Computed values

O solute at the Σ3 (112)[1-10] STGB in fcc Al, area per solute atom of 0.78 nm² by r2SCAN (remark: not checked against measurements) => free-surface segregation energy from an interstitial site in bulk Al (negative if bound) (solute at its most stable site on either fracture surface) -0.84 eV